First-principles data

| crystal | symmetry | system | theory | remark | result |
|---|---|---|---|---|---|
| α-AlF3(01-12) at the hexacoordinated surface site | - | reaction Al* + 3 F* + 2 H2O(g) → Al vacancy + AlF(OH)2(g) + 2 HF(g) at a top Al atom (originally bonded to 6 F), 1.92 nm² slab cell | HSE06-D3(BJ)//r²SCAN+rVV10 | r2SCAN+rVV10 missed its lab check on which materials etch | overall reaction energy, normalised to the number of atoms removed 6.19 eV |
| (111) SrF2 surface | - | reaction Sr* + F* + iPrOH(g) → Sr(OiPr)* + HF(g) at a top Sr atom (originally bonded to 7 F), 1.29 nm² slab cell | HSE06-D3(BJ)//r²SCAN+rVV10 | not checked against measurements | ligand uptake energy (negative = exothermic) 0.57 eV |
| ordered Hf0.5Zr0.5O2 | Pc | Y_Hf–Sr_Hf, polar orthorhombic, layer-by-layer Hf/Zr ordering on (001), defect charge 0, total spin 1/2, defect point group ≈ C1 | r²SCAN on HSE06 geometries | a lower, rearranged state exists | total hafnium spin population -0.01 electrons; total oxygen spin population 1.04 electrons; total strontium spin population 0.00 electrons; total yttrium spin population 0.00 electrons; total zirconium spin population -0.03 electrons |
| dititanium nitride | P42/mnm | B at a vacancy trap on the N sublattice, relative to the defect-free crystal, B adjacent to 6 Ti, B2H6 as B source and H2 as by-product, pure N as reservoir for the removed N | r²SCAN+rVV10 on rescaled r²SCAN geometries | not checked against measurements | solution energy E_sol excluding zero-point energy 3.34 eV; energy of solution corrected for zero-point vibrations using r2SCAN frequencies 3.01 eV |
| dimerized silicon (100)-(2×1) with one Si–H bond per dimer atom | - | reaction Si-H* + TaCl5 → Si-Cl* + TaHCl4 (ligand's swap with surface hydrogen), A_cell = 1.18 nm² | HSE06-D3(BJ)//r²SCAN+rVV10 | not checked against measurements | forward barrier from the adsorbed state 1.03 eV; TS energy relative to isolated reactants 0.04 eV; reverse energy barrier from the product state before desorption 0.41 eV; overall barrier height including desorption, max(Ej − Ei) over all states i and later states j 1.23 eV |
| zinc blende ZnS | - | In_i, in the lowest-energy configuration along its migration path | GGA-PBEsol | a rival form or path lies close; not checked against measurements | relaxation volume at charge +1, Fermi level at the top of the valence band 32.1 Å^3; ΔV_rel (q = +1, EF = EC) 40.8 Å^3 |
| zinc blende ZnTe | - | V_Te–P_Te, charge +1, Cs symmetry, local vibrational mode: the 2nd highest of 4 | HSE06 at r²SCAN's lattice | - | harmonic vibrational frequency (64-site supercell, single k-point) 356 cm⁻¹ |
| a-InGaZnO (In:Ga:Zn = 3:2:1) | - | H atom (neighbours In at 1.86 Å (which has 4 O), In at 2.17 Å (5 O); nearest O at 2.39 and 2.51 Å) at interstitial H (charge -1; as H on metal; nearest metals In at 1.9 Å, In at 2.2 Å, In at 2.7 Å, In at 2.8 Å and Ga at 2.9 Å) | r²SCAN | such values missed their lab check, which had only other elements; a learned potential made the glass; usually not the lowest form at this charge | NQCC C_Q for ²H 0.041 MHz; ηQ 0.39 |
| monoclinic HfO2 | P21/c | Mg on Hf's site next to interstitial H, net spin 0 μB at charge +1 and 1 μB at charge 0 | DD-r²SCAN | one charge is never the lowest (negative U); one vibration describes it poorly; from an extrapolated curve; such values missed their lab check | HR factor, q = +1, starting at the q = 0 geometry 43; HR factor, q = 0, starting at the q = +1 geometry 150 |
| the reaction C2H5* → C2H4* + H* on Al/Cu-terminated θ-CuAl2(101) | - | - | harmonic transition-state theory on r²SCAN+rVV10//rev-vdW-DF2 | the same calculation in rev-vdW-DF2 missed its lab check on barriers | lg(k_fwd/s⁻¹) at 200 °C -1.9; lg(k_fwd/s⁻¹) at 300 °C 0.6; lg(k_fwd/s⁻¹) at 400 °C 2.4; log₁₀(k_−1/s⁻¹), reverse step, per site with θ = 1 for each reacting adsorbate, T = 300 °C 6.0 |
| the aqueous cleavage of the Si-C bond of Si(CH3)(OH)2-CH3 (a cluster model of a low-k organosilicate) by HF2⁻ | - | 3 further explicit waters, etchant at 1 mol/L, associative path | LC-ωPBE-D3(BJ)/SMD//B3LYP-D4 | this method missed its lab check; the change with temperature is unreliable | decadic logarithm of the Eyring–Polanyi rate per bond in s⁻¹ at 80 °C with etchant at 1 mol dm⁻³ -13.3 |
| diffusion of the O self-interstitial along the (10-14) twin boundary in corundum Al2O3 | - | charge 0 | DD-PBE0 | the same calculation in r2SCAN missed its lab check | defect formation energy at the boundary minus that of the same defect in bulk Al2O3 -2.16 eV |
| 3C-silicon carbide | F-43m | V_Si–P_Si, 3C polytype, charge 0, spin 3/2, about Cs symmetry, nucleus: P with 4 C at 1.75 to 1.84 Å, part of the defect, 4.91 Å from the atom with the most spin | PBEsol on HSE06 geometries | - | spin density integrated over the atom's Voronoi cell 0.016 electrons |
| dissociation step *C2H5 → *CH3 + *CH2 on the (100) facet of Rh | - | - | r²SCAN+rVV10//rev-vdW-DF2 | the same calculation in rev-vdW-DF2 missed its lab check | reaction barrier measured from the adsorbed reactant 1.05 eV |
| a-InZnO (In:Zn = 1:2) | - | O atom (bonded to 1 In and 3 Zn; 2.60 Å from the defect) at interstitial H (charge -1; as a hydroxyl; nearest metals Zn at 2.5 Å, Zn at 2.7 Å, In at 2.8 Å, Zn at 2.8 Å and In at 3.1 Å) | HSE06 on r²SCAN geometries | such values missed their lab check; a learned potential made the glass; it may ionize in a larger cell; metals trap two of the electrons, and in HSE06 such forms are almost never as stable as charge +1; includes a lasting rearrangement of the glass | ¹⁷O C_Q 4.49 MHz |
| bare GaAs(110) | - | etch step COF2(g) → COF (on 1 As) + F (on 1 Ga) (COF2 breaking its C-F bond), 1.35 nm² cell | r²SCAN+rVV10 | not checked against measurements; the path starts from an adduct; the saddle covers only a later part of the step; the saddle covers only part of the step | Ea (reverse) 0.62 eV |
| Eu:ZrO2 in the antipolar Pbca phase, 6.25 cation% Eu, with compensating V_O on 1.56% of O sites | - | 0 GPa, Zr30Eu2O63 quasirandom supercell, single configuration | r²SCAN+rVV10 | - | CN_eff(Eu) 6.4; d_mean(Eu), bond length 2.306 Å; CN_eff(Zr) 6.7; d_mean(Zr), bond length 2.148 Å; CN_eff(O) 3.4; d_mean(O), bond length 2.151 Å |
| copper | Fm-3m | randomly distributed Mo_Cu substitutional defects, defect-to-lattice-site ratio 5.8:100, initial spin moments aligned parallel | GGA-PBEsol | relaxed without spin | mean absolute local magnetic moment 0.00 μ_B; maximum absolute atomic magnetic moment 0.00 μ_B |
| a-InGaZnO (In:Ga:Zn = 2:1:2) | - | Zn atom (bonded to 4 O at 1.92 to 2.05 Å), quenched sample no. 7, free of defects | LAK on r²SCAN geometries | such values missed their lab check; a learned potential made the glass | ⁶⁷Zn NMR quadrupolar coupling parameter C_Q 24.3 MHz |
| reaction MoF6* + B* → MoF5* + BF* on Mo(321) precovered with 16.2 B per nm² | - | slab cell with a surface area of 1.11 nm² | RPBE//rev-vdW-DF2 | the search may have missed a lower arrangement of the layer; the clean surface's value is doubtful; it binds differently on the clean surface | change in apparent activation energy relative to the clean surface, both measured from the gas phase 1.25 eV |
| near-interface H interstitial at coherently strained Al0.25Ga0.75As on GaAs(001) | - | 5.6 Å into the Al0.25Ga0.75As from interface 1, bonded to 1 As + 1 Ga at charge +1, bonded to 1 Al at charge -1 | HISS | one site in one model; a metastable level in HSE06; its depth differs with its charge; the same calculation in HSE06 missed its lab check | 0/-1 trap level above the GaAs valence band edge 0.37 eV |
| α-cristobalite SiO2(101) with a single-silanol density of 4.9 nm⁻² | - | band of the bend of CH bonded to two C and O (mixed with the umbrella of CH3 bonded to C; 2 modes per cell) at the reacting site after the step O-SiMe3* + AlMe2(OiPr) → O-AlMe(OiPr)* + SiMe4 (earlier: SiMe3(NMe2) binds at O-H and loses NMe2 as HNMe2), 1.6 nm² per periodic cell | GGA-PBEsol | such values missed their lab check in r2SCAN+rVV10; the product may have lower forms | harmonic vibrational frequency (intensity-weighted average) 1312 cm⁻¹ |
| a-InGaO (In:Ga = 1:2) | - | O atom (bonded to 1 In and 3 Ga; 3.89 Å from the defect) at interstitial H (charge +1; as a hydroxyl; nearest metals Ga at 2.3 Å, Ga at 2.4 Å, In at 2.8 Å, Ga at 3.0 Å and Ga at 3.0 Å) | LAK on r²SCAN geometries | such values missed their lab check; a learned potential made the glass | ¹⁷O C_Q -2.26 MHz |
| reaction of the F⁻ anion with Si(OSiH3)F2–OSiH3 (model compound for SiO2) that cleaves the Si–O linkage in water | - | 4 extra explicit H2O, [etchant] = 1 M, associative pathway | PBE0-D3(BJ)/SMD//B3LYP-D4 | this method missed its lab check; the change with temperature is unreliable | decadic logarithm of the Eyring–Polanyi rate per bond in s⁻¹ at 80 °C with etchant at 1 mol dm⁻³ 4.6 |